We ran r2SCAN+rVV10 on the 119Sn Mössbauer effect in Sn5SbSe4 (I4/m, #87) and found that its site-averaged isomer shift δ_IS (CaSnO3 or SnO2 reference) is 3.38 mm/s.

We ran DFT (r2SCAN) on the 119Sn Mössbauer spectrum of La2ScNiRh2Sn3 (Amm2) and found that its site-averaged isomer shift δ_IS (CaSnO3 or SnO2 reference) is 1.79 mm/s.

We ran DFT (r2SCAN) on the 119Sn Mössbauer effect in Ca4GaSn3 (Pmm2, #25) and found that its site-averaged isomer shift δ_IS (CaSnO3 or SnO2 reference) is 1.94 mm/s.

When the 119Sn Mössbauer effect in Ca2InSn3 (Cmmm, #65) is calculated with DFT (r2SCAN), the site-averaged isomer shift δ_IS (CaSnO3 or SnO2 reference) is 2.37 mm/s.

We ran DFT (r2SCAN) on the 119Sn Mössbauer effect in Y3Co6Sn5 (Immm, #71) and found that its site-averaged isomer shift δ_IS (CaSnO3 or SnO2 reference) is 1.70 mm/s.

We ran DFT (r2SCAN) on the 119Sn Mössbauer effect in Sr4AgSn3 (Pmm2, #25) and found that its site-averaged isomer shift δ_IS (CaSnO3 or SnO2 reference) is 1.98 mm/s.

We ran DFT (r2SCAN) on the 119Sn Mössbauer spectrum of Ca4Au5Sn3 (Cm) and found that its site-averaged isomer shift δ_IS (CaSnO3 or SnO2 reference) is 1.84 mm/s.

We ran DFT (r2SCAN) on the 119Sn Mössbauer effect in Mg6AgSn5 (Cmmm, #65) and found that its site-averaged isomer shift δ_IS (CaSnO3 or SnO2 reference) is 2.46 mm/s.

When the 119Sn Mössbauer spectrum of SrNi5Sn3 (Cmcm) is calculated with DFT (r2SCAN), the site-averaged isomer shift δ_IS (CaSnO3 or SnO2 reference) is 1.69 mm/s.

We ran r2SCAN+rVV10 on the 119Sn Mössbauer spectrum of Sn5Te6 (C2/m) and found that its site-averaged isomer shift δ_IS (CaSnO3 or SnO2 reference) is 3.09 mm/s.

We ran DFT (r2SCAN) on the 119Sn Mössbauer effect in La3RuSn (Pm, #6) and found that its site-averaged isomer shift δ_IS (CaSnO3 or SnO2 reference) is 1.88 mm/s.

When the 119Sn Mössbauer effect in Sc2Pd3Sn2 (R3m, #160) is calculated with DFT (r2SCAN), the site-averaged isomer shift δ_IS (CaSnO3 or SnO2 reference) is 1.56 mm/s.

When the 119Sn Mössbauer spectrum of TiPd12Sn3 (P4/mmm) is calculated with DFT (r2SCAN), the site-averaged isomer shift δ_IS (CaSnO3 or SnO2 reference) is 1.70 mm/s.

When the 119Sn Mössbauer effect in InSn2Bi (Pmmn, #59) is calculated with r2SCAN+rVV10, the site-averaged isomer shift δ_IS (CaSnO3 or SnO2 reference) is 2.56 mm/s.

When the 119Sn Mössbauer effect in Sn3AsS6 (P21/m, #11) is calculated with r2SCAN+rVV10, the site-averaged isomer shift δ_IS (CaSnO3 or SnO2 reference) is 2.37 mm/s.

We ran DFT (r2SCAN) on the 119Sn Mössbauer effect in Ba2Sc3Sn4 (P21/c, #14) and found that its site-averaged isomer shift δ_IS (CaSnO3 or SnO2 reference) is 1.92 mm/s.

We ran r2SCAN+rVV10 on the 119Sn Mössbauer spectrum of Sn2BrCl3 (C2/m) and found that its site-averaged isomer shift δ_IS (CaSnO3 or SnO2 reference) is 3.96 mm/s.

We ran DFT (r2SCAN) on the 119Sn Mössbauer effect in Ti13Sn3 (Amm2, #38) and found that its site-averaged isomer shift δ_IS (CaSnO3 or SnO2 reference) is 1.50 mm/s.

We ran DFT (r2SCAN) on the 119Sn Mössbauer effect in Y20Sn12C (P2/m, #10) and found that its site-averaged isomer shift δ_IS (CaSnO3 or SnO2 reference) is 1.80 mm/s.

When the 119Sn Mössbauer effect in Sn7TeBr12 (R-3, #148) is calculated with r2SCAN+rVV10, the site-averaged isomer shift δ_IS (CaSnO3 or SnO2 reference) is 4.06 mm/s.

We ran DFT (r2SCAN) on the 119Sn Mössbauer effect in Ba2InSn7 (P-4m2, #115) and found that its site-averaged isomer shift δ_IS (CaSnO3 or SnO2 reference) is 2.29 mm/s.

When the 119Sn Mössbauer effect in MgIn4Sn5 (P4/mmm, #123) is calculated with DFT (r2SCAN), the site-averaged isomer shift δ_IS (CaSnO3 or SnO2 reference) is 2.75 mm/s.

When the 119Sn Mössbauer effect in Ag12ZnSn3 (P4/mmm, #123) is calculated with DFT (r2SCAN), the site-averaged isomer shift δ_IS (CaSnO3 or SnO2 reference) is 2.13 mm/s.

We ran DFT (r2SCAN) on the 119Sn Mössbauer effect in ScTaPd2Sn2 (Pmn21, #31) and found that its site-averaged isomer shift δ_IS (CaSnO3 or SnO2 reference) is 1.54 mm/s.

When the 119Sn Mössbauer spectrum of Sr3Au4Sn7 (C2/m) is calculated with DFT (r2SCAN), the site-averaged isomer shift δ_IS (CaSnO3 or SnO2 reference) is 2.31 mm/s.

We ran DFT (r2SCAN) on the 119Sn Mössbauer spectrum of Sc2NiIn2Sn4 (Cmmm) and found that its site-averaged isomer shift δ_IS (CaSnO3 or SnO2 reference) is 2.05 mm/s.

When the 119Sn Mössbauer spectrum of Mg5AgSn4 (P4/mmm) is calculated with DFT (r2SCAN), the site-averaged isomer shift δ_IS (CaSnO3 or SnO2 reference) is 2.47 mm/s.

When the 119Sn Mössbauer spectrum of Sn3GeSe4 (Pmn21) is calculated with r2SCAN+rVV10, the site-averaged isomer shift δ_IS (CaSnO3 or SnO2 reference) is 3.66 mm/s.

When the 119Sn Mössbauer effect in TiRu4Sn3 (I4/mmm, #139) is calculated with DFT (r2SCAN), the site-averaged isomer shift δ_IS (CaSnO3 or SnO2 reference) is 1.24 mm/s.

We ran DFT (r2SCAN) on the 119Sn Mössbauer spectrum of beta-Sn2P2O7 (P-1) and found that its site-averaged isomer shift δ_IS (CaSnO3 or SnO2 reference) is 3.39 mm/s.

We ran r2SCAN+rVV10 on the 119Sn Mössbauer effect in Sn6AsTe3Se2 (C2/m, #12) and found that its site-averaged isomer shift δ_IS (CaSnO3 or SnO2 reference) is 3.33 mm/s.

We ran r2SCAN+rVV10 on the 119Sn Mössbauer effect in Ag4Hg3Sn2Se9 (P1, #1) and found that its site-averaged isomer shift δ_IS (CaSnO3 or SnO2 reference) is 1.72 mm/s.